Simulation summary

With vdW-DF-C09, we obtain for Hf2Co2Zn (Immm) (remark: doubtful: it includes the strain energy of another functional's geometry) a formation energy of -0.42 eV/atom. With DFT (PBEsol), we obtain for VRu (Imma, #74) a formation energy of -0.22 eV/atom. Calculations on TeS2 (P-3m1) with r2SCAN-L (remark: doubtful: it includes the strain energy of another functional's geometry) yield a formation energy of 0.09 eV/atom. With rSCAN, we obtain for RhCoAl2 (Fm-3m, #225) a formation energy of -0.83 eV/atom. With rev-vdW-DF2, we obtain for NbFe2Ni5 (I4/mmm, #139) (remark: doubtful: it includes the strain energy of another functional's geometry) a formation energy of -0.05 eV/atom. With DFT (PBEsol), we obtain for K2NiF4-type calcium orthogermanate a formation energy of -2.60 eV/atom. Calculations on Cs2NaCoC6N6 (Fm-3m, #225) with DFT-LDA (remark: doubtful: it includes the strain energy of another functional's geometry) yield a formation energy of -0.17 eV/atom. Calculations on C2H8Cl2N4S2Zn (P-1, #2) with TM (remark: doubtful: it includes the strain energy of another functional's geometry) yield a formation energy of -0.40 eV/atom. Calculations on VMoSi3C5 (P3m1) with WC (remark: doubtful: it includes the strain energy of another functional's geometry) yield a formation energy of 0.02 eV/atom. Calculations on Cu2HgSnSeTe3 (Ama2, #40) with PET-OMat-S (machine-learned potential) yield a formation energy of -0.18 eV/atom. With r2SCAN meta-GGA, we obtain for TiTaCo5Pt (Pmm2, #25) a formation energy of -0.23 eV/atom. Calculations on ScTi2InN (P4/mmm) with r2SCAN meta-GGA yield a formation energy of -1.06 eV/atom. With mBEEF, we obtain for SrCuTeF (P4/nmm, #129) a formation energy of -2.10 eV/atom. Calculations on Li3MgW2Pd18 (I4mm, #107) with N12 (remark: doubtful: it includes the strain energy of another functional's geometry) yield a formation energy of -0.20 eV/atom. With DFT (PBEsol), we obtain for TbSF (P4/nmm, #129) a formation energy of -3.01 eV/atom. Calculations on CuPbS3 (P21/m) with HSE06 hybrid DFT (remark: doubtful: it includes the strain energy of another functional's geometry) yield a formation energy of -0.07 eV/atom. With RPA@r2SCAN, we obtain for CrRu2MoN4 (P-3m1, #164) a formation energy of 0.30 eV/atom. In experiments on PuSb (Fm-3m), the formation enthalpy is -150 kJ/mol (298 K). Calculations on plutonium monoantimonide (P4/mmm, #123) with MACE-MPA-0 (machine-learned potential) yield a formation energy of -0.69 eV/atom. With DFT (PBEsol), we obtain for Ti10Zn8GaGe (I4/mmm, #139) a formation energy of -0.28 eV/atom. With r2SCAN meta-GGA, we obtain for Co2ZrSi2 (I4/mmm, #139) a formation energy of -0.76 eV/atom. With PBEsol+D3(BJ), we obtain for Al3PAsSb (P3m1) a formation energy of -0.25 eV/atom. Calculations on NbZrInAl (P4mm, #99) with RPA@r2SCAN yield a formation energy of -0.30 eV/atom. Calculations on Ni3Pt5Si4 (I-42m) (I-42m order with 42% unlike pairs) with DFT-LDA (remark: doubtful: it includes the strain energy of another functional's geometry) yield a formation energy of -0.63 eV/atom. With r2SCAN meta-GGA, we obtain for TiCo4Pt (F-43m) (remark: doubtful) a formation energy of -0.31 eV/atom.